| Compound | Symmetry | Case | Method | Remark | Result | experiment |
|---|---|---|---|---|---|---|
| Cu3MgSi4O12 | Pmna | - | r²SCAN+U | - | density 3.77 g/cm³; energy above competing phases 54 meV/atom | - |
| chalcopyrite ZnGeSb2 | I-42d | (110) surface | r²SCAN+D4 | - | surface energy 0.67 J/m² | - |
| SrCo2NbN3 | Cmmm | - | r²SCAN | - | density 5.34 g/cm³; energy above competing phases 51 meV/atom; cohesive energy 5.29 eV/atom; states at Fermi level 0.34 per eV per atom | - |
| BaSn2Sb2 | R-3m | - | r²SCAN+rVV10 | - | shear modulus 27 GPa; Young's modulus 65 GPa | - |
| LiMnAs | P4/nmm | - | r²SCAN | - | shear modulus 36 GPa; Young's modulus 87 GPa | - |
| Ti4CrMnInAl | Pmm2 | - | r²SCAN | - | shear modulus 59 GPa; Young's modulus 149 GPa | - |
| TaFe2Rh | P4mm | - | r²SCAN | - | formation energy -0.23 eV per atom | - |
| Ba2Fe3PdGe4 | P42/mcm | - | r²SCAN | - | shear modulus 32 GPa; Young's modulus 79 GPa | - |
| Co3AuO6 | P21/c | spin-unpolarized | r²SCAN+U | - | density 8.25 g/cm³ | - |
| Ca2Ga(CN2)2N | Pmmn | - | r²SCAN | - | formation energy -0.74 eV per atom | - |
| K4Fe3BO8 | Cc | - | r²SCAN+U | - | shear modulus 32 GPa; Young's modulus 81 GPa | - |
| TeClF3 | P41 | - | HSE | - | computed least direct gap 5.32 eV | - |
| ZrVO3 | R3c | - | r²SCAN+U | - | largest atomic moment 2.12 μB; magnetisation 0.00 T; lead of parallel spins over the best other order -51 meV per magnetic atom | - |
| TlGeSe3 | Cc | - | r²SCAN | - | volume 30.9 Å³ per atom | - |
| MoTc2Ni3Si3 | Pnma | - | r²SCAN | - | formation energy -0.47 eV per atom | - |
| Sr2YSnN3 | P21/m | - | r²SCAN | - | density 5.28 g/cm³; energy above competing phases 68 meV/atom; cohesive energy 4.62 eV/atom | - |
| CsNa3TiS4 | P-43m | - | a learned potential, harmonic, on a structure that the potential relaxed and DFT didn't | - | lowest optical phonon at Γ (negative if imaginary) by a learned potential 55 cm⁻¹; highest phonon at Γ without the LO shift by a learned potential 431 cm⁻¹; lowest phonon among the waves that double the cell (negative if imaginary) by a learned potential 14 cm⁻¹; most imaginary phonon (negative, or 0 if there is none) by a learned potential 0 cm⁻¹; top of the phonon spectrum by a learned potential 461 cm⁻¹; mean phonon frequency by a learned potential 185 cm⁻¹ | - |
| Ca3MnC | Pmmm | - | r²SCAN | - | magnetic moment 0.00 μB per atom | - |
| tetragonal davemaoite (calcium metasilicate) | - | - | HSE | - | computed band gap 5.98 eV | - |
| Li4MoO5 | P-1 | (001)-oriented surface | r²SCAN | - | surface energy 0.58 J/m² | - |
| SbTeI (antimony telluroiodide) | C2/m | - | r²SCAN+rVV10 | - | density 5.83 g/cm³; energy above competing phases -27 meV/atom; cohesive energy 2.51 eV/atom | SbTeI (orthorhombic): density = 5.96 g/cm³ (X-ray density) |
| V5Ge3 | P4/mmm | - | r²SCAN | - | density 6.95 g/cm³; cohesive energy 4.52 eV/atom; states at Fermi level 0.446 per eV per atom | - |
| SnRu2Se4 | Pca21 | - | r²SCAN+rVV10 | - | formation energy -0.41 eV per atom | - |
| Ba4Mo2TcO12 | R-3m | - | r²SCAN+U | - | density 5.83 g/cm³; energy above competing phases 94 meV/atom | - |
| FeGa | P4/mmm | (112) surface | r²SCAN | - | work function 4.40 eV | - |
| AgTiVO5 | C2/m | - | r²SCAN | - | formation energy -2.37 eV per atom | - |
| CuMnO2 | Pnma | - | r²SCAN+U | - | largest altermagnetic splitting 0.12 eV; mean altermagnetic splitting 0.017 eV; lead of the best altermagnetic order over the best other 1.6 meV per magnetic atom | - |
| FeWCl6 | Pmma | (010)-oriented surface | r²SCAN+U+rVV10 | perhaps lowered by a distortion | surface energy 0.11 J/m² | - |
| Pb3TiO4 | Cm | - | r²SCAN+U+rVV10 | - | formation energy -1.87 eV per atom | - |
| Rh24SiB23 | P-3m1 | - | r²SCAN | - | formation energy -0.43 eV per atom | - |
| VW | Fd-3m | - | r²SCAN | - | magnetic moment 0.00 μB per atom | - |
| Mn2Co4GeP | P4/mmm | - | r²SCAN | - | density 8.35 g/cm³; energy above competing phases 59 meV/atom; cohesive energy 4.40 eV/atom; states at Fermi level 0.23 per eV per atom | - |